| Formula | Space group | System | Functional | Substitution energy [eV] |
|---|---|---|---|---|
| PbSnSTe | R3m | Ga substituting for Pb, 1 in 7 | PET-MAD-S 1.6 (machine-learned potential) | 0.7 |
| PdNiSi | P31m | Ga-for-Si substitution (next to 3 Ni and 6 Pd), 1 in 9 | PET-OMat-S (machine-learned potential) | 0.3 |
| Hf₆CN₅ | P3̄m1 | O-for-N substitution (site 1 of 3), 1 in 15 | MACE-MPA-0 (machine-learned potential) | -1.4 |
| GaAlInP3 | P3m1 | Mg substituting for Al, 1 in 4 | SevenNet-l3i5 (machine-learned potential) | 0.4 |
| Cu₂GaAlO₄ | P3̄m1 | Pb-for-Ga substitution, 1 in 4 | PBEsol | 5.1 |
| InGaSe₂ | - | Pb-for-In substitution in a sheet, 1 in 9 | PBEsol | 1.4 |
| WSeTe | - | Sb-for-W substitution in a sheet, 1 in 12 | PBEsol | 3.5 |
| BaSrNiWO6 | F-43m | La substituting for Ba, 1 in 4 | PBEsol | -1.2 |